DFT results

formula	system	theory	remark	result
pristine W(110)	reaction MoCl5 → MoCl4* + Cl* at a full inhibitor layer of 1,3-dimethylimidazol-2-ylidene (bound by IMe → C5H7N2* + ½ H2; 3.4 per nm²), 1.48 nm² cell	r2SCAN+rVV10	an unconfirmed saddle; the inhibitors move aside, over an unknown barrier	Bader net atomic charge of the reacting Mo at the saddle point 0.96 e; Bader net atomic charge of the reacting Cl at the saddle point -0.67 e
α-cristobalite SiO2(101) with 4.9 single silanols per nm²	reaction O-H* + MoCl5 → O-MoCl4* + HCl, 1.63 nm² cell	r2SCAN+rVV10	-	Bader net atomic charge of the reacting Mo at the saddle point 2.26 e; Bader net atomic charge of the reacting Cl at the saddle point -0.48 e
O(2×1)/Mo(110) (θ = 0.50 ML, threefold hollow)	reaction H2 → H* + H* (dissociative adsorption), 1.12 nm² cell	r2SCAN+rVV10	-	Bader net atomic charge on the reacting Mo atom, transition state 0.52 e; Bader net atomic charge on the reacting O atom, transition state -1.09 e
AlN(0001) (3 NH$_{2}$ + 1 NH$_{3}$ on every four surface Al atoms) with the surface product of N-H* + MoCl$_{5}$ → N-MoCl$_{4}$* + HCl	reaction MoCl4* + H2 → MoHCl3* + HCl, 1.00 nm² cell	r2SCAN+rVV10	the polar slab has an unscreened field; the precursor's own reaction is doubtful	Bader net atomic charge of the reacting Mo at the saddle point 1.99 e; Bader net atomic charge of the reacting Cl at the saddle point -0.73 e
amorphous MoO$_{3}$, OH coverage 4.1 nm⁻² (native MoOx model)	reaction H2 → H* + H*, 1.46 nm² cell	r2SCAN+rVV10	one patch of a glass that a learned potential made	Bader net atomic charge of the reacting Mo at the saddle point 2.62 e; Bader net atomic charge of the reacting O at the saddle point -1.01 e
bare TiN(100)	reaction MoOF4 → MoOF3* + F* at a full inhibitor layer of acetylacetone (enol) (bound by Hacac → C5H7O2* + ½ H2; 3.4 per nm²), less one molecule per cell,, 1.78 nm² cell	r2SCAN+rVV10	-	Bader net atomic charge of the reacting Mo at the saddle point 2.10 e; Bader net atomic charge of the reacting F at the saddle point -0.73 e
amorphous HfO$_{2}$ (6.7 OH nm⁻²) with co-adsorbed MoOCl$_{3}$ and Cl from MoOCl$_{4}$ dissociation	reaction MoOCl3* + H2 → MoHCl3(OH)* (with further changes of bonds), 1.19 nm² cell	r2SCAN+rVV10	one patch of a glass that a learned potential made; other bonds change too; the precursor's own reaction is doubtful; the reference surface relaxed to a lower form	Bader net atomic charge of the reacting Mo at the saddle point 2.46 e; Bader net atomic charge of the reacting O at the saddle point -0.88 e
pristine Cu(111)	reaction MoO2Cl2 → MoO2Cl* + Cl* at a full inhibitor layer of pyridine (bound by pyridine → C5H4N* + ½ H2; 4.7 per nm²), less one molecule per cell,, 1.48 nm² cell	r2SCAN+rVV10	the inhibitors move aside, over an unknown barrier	Bader net atomic charge of the reacting Mo at the saddle point 1.91 e; Bader net atomic charge of the reacting Cl at the saddle point -0.61 e
bare Pt(111)	reaction MoO2Cl2 → MoO2Cl* + Cl* at a full inhibitor layer of 3-hexyne (bound by hexyne → C6H9* + ½ H2; 3.0 per nm²), 1.67 nm² cell	r2SCAN+rVV10	an unconfirmed saddle	Bader net atomic charge of the reacting Mo at the saddle point 2.17 e; Bader net atomic charge of the reacting Cl at the saddle point -0.47 e
amorphous Si2N2O with 1.7 NH2, 3.4 OH and 3.4 NH per nm²	reaction O-H* + MoOCl4 → O-MoCl4(OH)*, 1.18 nm² cell	r2SCAN+rVV10	one patch of a glass that a learned potential made; the slab has a lower form	Bader net atomic charge of the reacting Mo at the saddle point 2.57 e
amorphous-like RuO$_{2}$ layer on Ru(0001) with 3.8 surface OH per nm² (modelling Ru's native oxide)	reaction O-H* + MoF6 → O-MoF5* + HF, 1.57 nm² cell	r2SCAN+rVV10	a structure isn't fully relaxed; one patch of a glass that a learned potential made; the reference surface relaxed to a lower form	Bader net atomic charge of the reacting Mo at the saddle point 2.99 e; Bader net atomic charge of the reacting F at the saddle point -0.74 e
β-Si3N4(0001) with 6.0 OH and 6.0 NH per nm², carrying the product of O-H* + MoCl5 → O-MoCl4* + HCl	reaction MoCl4* + H2 → MoHCl3* + HCl, 1.50 nm² cell	r2SCAN+rVV10	the precursor's own reaction is doubtful; the slab has a lower form	Bader net atomic charge of the reacting Mo at the saddle point 2.13 e; Bader net atomic charge of the reacting Cl at the saddle point -0.41 e
pristine Ru(0001)	reaction MoO2Cl2 → MoOCl2* + O* at a full inhibitor layer of pyridine (bound by pyridine → pyridine*; 2.5 per nm²), 1.57 nm² cell	r2SCAN+rVV10	-	Bader net atomic charge of the reacting Mo at the saddle point 2.00 e; Bader net atomic charge of the reacting O at the saddle point -0.96 e
clean C54-TiSi$_{2}$(001)	reaction MoO2Cl2 → MoO2Cl* + Cl* at a full inhibitor layer of ethanol (bound by EtOH → C2H5O* + H*; 5.1 per nm²), less one molecule per cell,, 1.57 nm² cell	r2SCAN+rVV10	an unconfirmed saddle; other bonds change too; the inhibitors move aside, over an unknown barrier; the slab has a lower form	Bader net atomic charge of the reacting Mo at the saddle point 1.82 e; Bader net atomic charge of the reacting Cl at the saddle point -0.65 e
Cu2O(100) with 5.6 bridging OH per nm² (a model of copper's native oxide), carrying the product of O-H* + MoCl5 → O-MoCl4* + HCl	reaction MoCl4* + H2 → MoHCl3* + HCl, 1.43 nm² cell	r2SCAN+rVV10	-	Bader net atomic charge of the reacting Mo at the saddle point 1.90 e; Bader net atomic charge of the reacting Cl at the saddle point -0.52 e
amorphous Ta$_{2}$O$_{5}$ with 4.7 OH per nm² plus the O-MoO$_{2}$Cl* groups left by O-H* + MoO$_{2}$Cl$_{2}$ → O-MoO$_{2}$Cl* + HCl	reaction MoO2Cl* + H2 → MoHOCl(OH)*, 1.27 nm² cell	r2SCAN+rVV10	one patch of a glass that a learned potential made; the precursor's own reaction is doubtful; the reference surface relaxed to a lower form; the slab has a lower form	Bader net atomic charge of the reacting Mo at the saddle point 2.58 e; Bader net atomic charge of the reacting O at the saddle point -1.02 e